r²SCAN+D3(BJ)-ATM predicts that Cs2 H1 K1 O8 Te2 in C2/m has an electron effective mass of 0.61 electron masses.